At the GGA-PBE level, PtIr(11-20) surface [R-3m] (5.5-Å-thick slab) shows a density of states within about 0.2 eV of the Fermi level of 1.754 states/eV per atom.
According to revPBE, the (001) surface of Pt [Fm-3m] (3.9 Å film) has a density of states within about 0.2 eV of the Fermi level of 1.870 states/eV per atom.
At the GGA-PBEsol level, the (010) surface of Ta2AsP [Imm2] (8.5 Å film) shows a density of states within about 0.2 eV of the Fermi level of 0.662 states/eV per atom.
At the DFT-LDA level, MgAl2(010) surface [Cmmm] (18.9-Å-thick slab) shows a density of states within about 0.2 eV of the Fermi level of 0.408 states/eV per atom.
According to GGA-PBEsol, the (111) surface of RuGe2 [Fm-3m] (6.8 Å film) has a density of states within about 0.2 eV of the Fermi level of 0.589 states/eV per atom.
According to optB88-vdW, Nb2Mo3(110) surface [C2/m] (12.7-Å-thick slab) has a density of states within about 0.2 eV of the Fermi level of 0.815 states/eV per atom.
According to GGA-PBEsol, a (101) film of CuO (thickness ≈ 8 Å, S substituted for the outermost O) has a density of states within about 0.2 eV of the Fermi level of 0.457 states/eV per atom, a spin polarisation near the Fermi level of 3.38 % and a largest spin moment on one atom of 0.291 μB.
At the GGA-PBEsol level, fcc Co(111) surface (10.0-Å-thick slab) shows a density of states within about 0.2 eV of the Fermi level of 1.124 states/eV per atom, a spin polarisation near the Fermi level of -73.50 % and a largest spin moment on one atom of 1.728 μB.
According to GGA-PBE, the (110) surface of Fe2CoPd [P4/mmm] (3.8 Å film) has a density of states within about 0.2 eV of the Fermi level of 0.860 states/eV per atom and a largest spin moment on one atom of 3.018 μB.
According to optB88-vdW, ordered PtGe0.5Si0.5(100) surface [Pmma] (7.4-Å-thick slab) has a density of states within about 0.2 eV of the Fermi level of 0.270 states/eV per atom.
According to GGA-PBEsol, ordered Ta0.5Nb0.5As0.5P0.5(100) surface [Imm2] (5.0-Å-thick slab) has a density of states within about 0.2 eV of the Fermi level of 0.702 states/eV per atom.
According to GGA-PBE, Ca2AgSi [Amm2] has a density of states within about 0.2 eV of the Fermi level of 0.610 states/eV per atom and a mean Fermi velocity of 3.742 10⁵ m/s.